Compound & Functional & Remark & ΔE$_{elec}$ of reaction [eV] & Gibbs free energy change at 200 °C for gaseous reactants and products each at 1 bar [eV] & Gibbs free energy change at 300 °C for gaseous reactants and products each at 1 bar [eV] & Gibbs free energy change at 400 °C for gaseous reactants and products each at 1 bar [eV] \\
\hline
reaction 1/3 [CuCl]3(g) + 1/2 H2O(g) → Cu(s) + 1/4 O2(g) + HCl(g) & optB88-vdW//rev-vdW-DF2 & this method missed its lab check, putting depositions too far uphill & 1.02 & 0.74 & 0.70 & 0.66 \\